Task: estimate the r²SCAN+rVV10 result for the etch step (*O)SnF3 + HF(g) → *OH + SnF4(g) (HF breaking the last Sn-O back bond; once the site has reacted with 2 HF; Sn in place of the reacting Si atom; the site also has a dative bond to *OH) on α-cristobalite SiO2(101) surface with 4.9 single silanols/nm² (periodic slab with a lateral area of 1.63 nm²).
Answer: theoretical initial thin-slab band gap including surface states 5.62 eV and theoretical thin-slab band gap including surface states after the reaction step and removal of any gaseous product 6.49 eV

Task: estimate the HSE06-D3(BJ)//r²SCAN+rVV10 result for the etch step I2(g) → I (on a further Si) + I (on a further Si), with the surface's Si-Si parted, and Si-H formed (the first reaction of I2 near the Si-Si back bond of (*Si)(*SiH)2SiI) on (110)-oriented silicon in which every top surface atom carries one H atom (periodic slab with a lateral area of 1.25 nm²) (remark: its k-points omit Γ, so the gap may be too wide).
Answer: theoretical initial thin-slab band gap including surface states 2.50 eV, highest occupied level of the slab relative to the vacuum level before reaction -5.71 eV, slab conduction band minimum (CBM) including surface states, relative to vacuum, before reaction -3.20 eV and theoretical E_g of the thin slab with adsorbed products, surface states included 1.56 eV